Within PBEsol, the trigonal Ti3CN2(10-10) surface (#164) (7.9 Å film) is found to have an electron work function of 3.96 eV. the tetragonal BaNi2As2(101) surface (#139) (3.8 Å film) was studied in PBE, where its electron work function equals 4.31 eV. Within PBE, the (100) surface of B11 TiAg (P4/nmm) (5.8 Å film) is found to have an electron work function of 3.62 eV. Within PBE, the rhombohedral ordered SnSe0.5Te0.5(11-20) surface (#166) (6.5 Å film) is found to have an electron work function of 4.16 eV. the hexagonal NiFe(11-20) surface (#187) (3.7 Å film) was studied in RPBE, where its electron work function equals 3.73 eV. Within PBEsol, the bcc Fe(001) surface (12.6 Å film) is found to have an electron work function of 4.04 eV. In the lab, it shows a work function of 4.68 eV (bcc, single crystal, (001) face). Within RPBE, a (10-10) film of LiAuSn (about 8 Å thick) is found to have an electron work function of 4.39 eV. The (100) surface of CoAuSi2 (Pmn21) (3.5 Å film) was studied in vdW-DF-cx, where its electron work function equals 4.63 eV. Within PBEsol, the orthorhombic Ti2HgSn(110) surface (#47) (7.3 Å film) is found to have an electron work function of 4.28 eV. Within PBE+D3(BJ), a freestanding sheet of monoclinic Hf2VS4Se2 (#8) (1 layer) (remark: doubtful) is found to have an electron work function of 5.74 eV. the tetragonal Ni2TlS2(101) surface (#139) (3.6 Å film) was studied in PBEsol, where its electron work function equals 4.70 eV. the tetragonal KFe2As2(101) surface (#139) (7.1 Å film) was studied in PBEsol, where its electron work function equals 3.98 eV. the monoclinic Cd2P3I(001) surface (#15) (14.7 Å film) was studied in PBE+D3(BJ), where its electron work function equals 4.91 eV. The (001) face of rammelsbergite (NiAs2) (8.8 Å film) was studied in PBE, where its electron work function equals 4.79 eV. the monoclinic AgO(001) surface (5.4 Å film) was studied in PBE, where its electron work function equals 6.07 eV. the monoclinic TaNb3AsP3(010) surface (#8) (6.7 Å film) was studied in r²SCAN, where its electron work function equals 4.82 eV.